Simulation summary

| Formula | Space group | Method | Remark | Enthalpy of mixing ΔH_mix from the Imm2 end members GeSc2SeTe3 and GeSc2SeS3 [meV/atom] |
|---|---|---|---|---|
| GeS2Sc2SeTe | Imm2, orthorhombic | DFT-PBEsol | doubtful: the cell and its end members may not have kept one structure | 17.96 |